crystal  symmetry  system  functional  result
ScInNb2O8  P21  2/2 SL  HSE06  mean In–neighbor distance (4 nearest neighbors) 2.092 angstrom; mean Sc–neighbor distance (4 nearest neighbors) 2.054 angstrom
Ga2AlInPAs3  Pmm2  2/2 SL  HSE06  mean In–neighbor distance (4 nearest neighbors) 2.582 angstrom